SnSi₇ (Pmm2, orthorhombic), lattice fixed to that of GeSi₇
functional: DFT-PBE
remark: without LO-TO splitting
top optical phonon: 521 cm-1

NaGeI3 (P21/m)
functional: PET-OMat-S (machine-learned potential)
shear modulus (Hill average): 2.22 GPa
Young's modulus (Hill average): 5.61 GPa
Poisson's ratio (Hill average): 0.265
longitudinal speed of sound in a polycrystal: 1.354 km/s
transverse speed of sound in a polycrystal: 0.766 km/s
elastic Debye temperature: 73.05 K